Calculated properties

| Compound | Symmetry | System | Functional | Remark | E$_{form}$ [eV atom⁻¹] |
|---|---|---|---|---|---|
| CdZnS2 | R3m | - | r2SCAN | - | -0.85 |
| W$_6$SnPb | F4$_1$32 | 2 + 2 superlattice | r2SCAN | - | 0.61 |
| LiCuGeSe$_3$ | P1 | 2 + 2 superlattice | PET-OMAD-S (machine-learned potential) | - | -0.49 |
| IrPtAl2 | Fm-3m | 1 + 1 superlattice | LDA | doubtful: it includes the strain energy of another functional's geometry | -0.91 |
| Sn$_2$CdGeSeSTe$_2$ | Pm | 1 + 1 superlattice | HSE06 | doubtful: it includes the strain energy of another functional's geometry | -0.25 |
| Zr2MnZn | P4/mmm | - | LAK | doubtful: it includes the strain energy of another functional's geometry | 0.01 |
| Pt2FeCr | No. 25 | - | PBEsol | not the ground state; doubtful | -0.17 |
| LuBiO4 | C2/c | - | r2SCAN | - | -2.18 |